Compound & Space group & Case & experiment & Theory & Surface energy [J/m²] \\
\hline
Na3Ca3InP4 & P63mc & (11-20) surface, ending in Na (out of NaCa) over P, Ca (out of NaCa) and NaCaInP2 & - & r2SCAN & 0.54 \\
NbSiSb & P4/nmm & (001) surface, ending in Sb over Nb & - & r2SCAN & 0.88 \\
zinc-blende gallium antimonide & - & (110) surface, outermost layer GaSb, subsurface GaSb & - & r2SCAN+rVV10 & 0.69 \\
Mn$_{3}$SrTl$_{4}$F$_{12}$ & Im-3m & (100) surface, outermost layer half a plane of Tl$_{4}$F$_{2}$, subsurface F & - & r2SCAN+U & 0.35 \\
Sc$_{2}$Cu$_{2}$Sr$_{3}$O$_{5}$S$_{2}$ & I4/mmm & (103) surface, outermost layer half a plane of Sr, subsurface S & - & r2SCAN & 0.86 \\
AgLaAs$_{2}$ & Pbcm & (120) surface, outermost layer As, subsurface As and La & - & r2SCAN & 0.80 \\
rock-salt indium arsenide & - & (110) surface, outermost layer half a plane of InAs, subsurface InAs & InAs (F-43m): surface energy = 0.43 J/m² (single crystal, (110) face, indentation) & r2SCAN & 0.53 \\
SrSbAsO$_{6}$ & P312 & (0001) surface, outermost layer half a plane of Sr, subsurface 3 O & - & r2SCAN & 1.04 \\